cubic FLaO in #216 / DFT (PBEsol) / static permittivity: 15.8
PbFCl-type BrFSr, -3% uniaxial strain along [110], other dimensions held / DFT (PBE) / static permittivity: 9.1
Br2LuO2Sc in #99, -3.6% biaxial strain in the (001) plane, other dimensions held / PBE+D3(BJ) / static permittivity: 14.1
NaCl-type BrNa, -1.2% biaxial strain in the (001) plane / PBE+D3(BJ) / static permittivity: 5.9; vs experimental value: unstrained BrNa (Fm-3m): static permittivity 5.99 (bulk)